At the ωB97X-D3(BJ) level, gaseous Cr(CO)4(NMe3)⁻ (doublet, anion of: tetracarbonyl(trimethylamine)chromium) shows a q_Hirshfeld(Cr) of 0.14 e, a least positive Hirshfeld partial charge among the CO ligands of -0.33 e, a maximum Hirshfeld partial charge among the CO ligands of -0.30 e, a Hirshfeld charge on the NMe3 ligand of 0.10 e, a Hirshfeld N_α − N_β for the Cr atom of 0.49 and a minimum Hirshfeld spin population on a single CO ligand of -0.01.